DFT results

PBEsol+D3(BJ) predicts that Cu2HgS2Se2Sn (space group C2) has a calculated energy gap between occupied and unoccupied states of 0.000 eV.
MACE-MPA-0 (machine-learned potential) predicts that CuLaPdSn2 (space group P4/nmm) (remark: without LO-TO splitting) has a top zone-centre optical mode of 183 cm^-1.
HSE06 gives Au2GaMg (space group P6_3/mmc) a DOS within ~0.2 eV of EF of 0.190 states/eV per atom.
LDA gives C7Mo2Si5 (space group R3m) a DOS within ~0.4 eV of EF of 0.270 states/eV per atom.
PBEsol gives neutral interstitial nitrogen in B6CaW2 (space group Immm) (27-atom cell, from the pure elements) a defect formation energy of 0.95 eV.
PBEsol gives a cobalt-on-chromium substitution in CrGa4 (space group R-3m) (1 in 5) a DOS within ~0.4 eV of EF of 0.300 states/eV per atom.
r2SCAN gives a (10-10) slab of RhSb2Sr6 (about 8 Å thick (on the ordered crystal's own axes), with Na for the outermost Sr) a work function φ of 2.27 eV.
HSE06 predicts that a (11-20)-oriented Ag6AlIn surface (space group R-3) (11.5 Å film) (remark: doubtful: it includes the strain energy of another functional's geometry) has a surface energy σ of 0.76 J/m^2.